Computed values

r2SCAN-L run on Hf2TaPtSi4 in Pmm2 finished: DOS within ~0.2 eV of E_F = 0.538 states/eV per atom
r²SCAN run on Ti3Co3Al2 intermetallic in R32, no. 155 finished: DOS within ~0.2 eV of E_F = 0.829 states/eV per atom
BLYP run on Mo6InSi (molybdenum indium silicide) in P4/mmm, no. 123 finished: DOS within ~0.2 eV of E_F = 0.898 states/eV per atom
MVS run on ordered AlP0.2As0.8 in R-3m, no. 166, +3.6% [0001] uniaxial strain finished: DOS within ~0.2 eV of E_F = 0.252 states/eV per atom
r²SCAN run on W3CrB4 (tungsten chromium boride) in Imm2, no. 44, +0.75% [100] uniaxial strain finished: DOS within ~0.2 eV of E_F = 0.402 states/eV per atom, strain energy per atom = 0.792 meV per atom, uniaxial stress (tension positive) = 3.432 GPa
PBEsol+SOC run on Rb2CuNiCl6 (rubidium copper nickel chloride) in P-3m1, no. 164 finished: DOS within ~0.2 eV of E_F = 0.545 states/eV per atom, max. atomic spin moment m_s = 1.446 μB, maximum on-site orbital magnetic moment (absolute value) = 0.147 μB
HSE12 run on La2AsTe in P63/mmc, no. 194 finished: DOS within ~0.2 eV of E_F = 0.408 states/eV per atom
r2SCAN+D3(BJ) run on ZrSnSSe3 in Cm, no. 8, -0.8% equibiaxial strain in (100) finished: DOS within ~0.2 eV of E_F = 0.137 states/eV per atom, strain energy per atom = 1.207 meV per atom, half-trace of the in-plane stress tensor (compression negative) = -0.999 GPa